Computed values

1. Ti$_{5}$Si$_{3}$N (P6$_{3}$/mcm, hexagonal): DFT (r2SCAN) V/N 13.6 Å³/atom
2. AgP$_{10}$ (P$\bar{1}$, triclinic): r2SCAN+rVV10 conduction-band effective mass at 4° from [01$\bar{1}$] 0.45 mₑ, conduction-band effective mass at 10° from [011] 1.4 mₑ, effective mass m$_{n}$* for electrons 3° away from the a axis 2.9 mₑ
3. MnAu$_{4}$Zn$_{3}$ (P4/mmm, tetragonal): DFT (r2SCAN) (remark: metallic, and in good metals electrons carry most of the heat) bulk modulus divided by modulus of rigidity 5.26, v$_{l}$ 3.48 km s⁻¹, transverse acoustic velocity 1.35 km s⁻¹, average sound velocity 1.54 km s⁻¹, Debye temperature (Θ$_{D}$) 182 K, glass limit of κ$_{lat}$ 0.55 W/(m·K)
4. SrAu$_{4}$Sn$_{6}$ (I$\bar{4}$2m, tetragonal), 119Sn Mössbauer effect: DFT (r2SCAN) average isomer shift relative to CaSnO$_{3}$ or SnO$_{2}$ 2.38 mm/s
5. Mo4Zn5 (I4/mmm): DFT (r2SCAN) reflectivity at 450 nm 53 %, reflectivity at 550 nm 52 %, reflectivity at 633 nm 53 %, reflectivity at 650 nm 54 %
6. TaNbCo$_{4}$ (F$\bar{4}$3m, cubic): DFT (r2SCAN) magnetization 0.97 T, spin polarization P at the Fermi energy 11 %
7. Y$_{6}$Si$_{2}$Te$_{3}$Se (C2/m, monoclinic): r2SCAN+rVV10 elastic stiffness C11 156 GPa, elastic stiffness C12 23.6 GPa, elastic stiffness C13 29.4 GPa, elastic stiffness C22 127 GPa, elastic stiffness C23 60.1 GPa, elastic stiffness C33 120 GPa
8. AgZnPdF$_{6}$ (C2/c, monoclinic): DFT (r2SCAN) (remark: Some of its fitted couplings may be false, so none of these values can be relied on) average spin moment m$_{s}$ per Pd site including the moments it induces 1 Bohr magnetons
9. C$_{11}$H$_{9}$F$_{2}$N$_{3}$O (P$\bar{1}$, triclinic): r2SCAN+rVV10 ⟨q$_{Bader}$⟩(C) 0.41 e, ⟨q$_{Bader}$⟩(H) 0.11 e, ⟨q$_{Bader}$⟩(O) -1.19 e, ⟨q$_{Bader}$⟩(N) -0.97 e, ⟨q$_{Bader}$⟩(F) -0.69 e
10. P$_{2}$N$_{7}$H$_{12}$Cl (P$\bar{1}$, triclinic): r2SCAN+rVV10 shifted to the HSE06 gap photon energy at which the direct absorption coefficient reaches 1 μm⁻¹ 7.07 eV, computed energy difference ΔE (absorption onset minus band gap) 0.71 eV, photon energy at which the direct absorption coefficient reaches 10 μm⁻¹ 7.76 eV, direct optical absorption coefficient α at λ = 589 nm 0.00 per μm, ideal solar cell efficiency for a 0.5 μm thick absorber with direct absorption only 0.0 %
11. PuPd (Pnma, orthorhombic): DFT (r2SCAN) ⟨q$_{Bader}$⟩(Pu) 1.22 e, ⟨q$_{Bader}$⟩(Pd) -1.22 e
12. MnCo (R$\bar{3}$m, rhombohedral): DFT (r2SCAN) average Bader volume of Mn 12.6 Å3, average Bader volume of Co 12.7 Å3